{"compound": "TlAsF6", "space_group": "R-3", "system": "holes", "method": "r2SCAN + spin-orbit coupling", "S at carrier concentration 1e+18 cm⁻³ and T = 600 K [μV K⁻¹]": 825, "S at carrier concentration 1e+19 cm⁻³ and T = 600 K [μV K⁻¹]": 627, "S at carrier concentration 1e+20 cm⁻³ and T = 600 K [μV K⁻¹]": 428, "S at carrier concentration 1e+21 cm⁻³ and T = 600 K [μV K⁻¹]": 229}
{"compound": "ZnP", "space_group": "Pbca", "method": "DFT-r2SCAN", "electronic contribution to the dielectric constant": 13.3, "ionic contribution to the dielectric constant": 5.59, "refractive index n": 3.65, "birefringence": 0.338, "sub-bandgap reflectance": 0.325, "high-frequency polarizability α_∞ [Å³ per formula unit]": 6.59}
{"compound": "La4MnOSe6", "space_group": "P63mc", "method": "DFT-r2SCAN", "heat capacity per unit mass at constant volume and 298 K [J/(g K)]": 0.260}
{"compound": "NiS3O9", "space_group": "Cc", "method": "r2SCAN+U and HSE06", "frequency of the most intense IR-active phonon [cm^-1]": 1215, "integrated IR intensity (strongest peak) [km/mol]": 1050, "infrared intensity sum [km/mol]": 7447, "ω_LO,max [cm^-1]": 1380}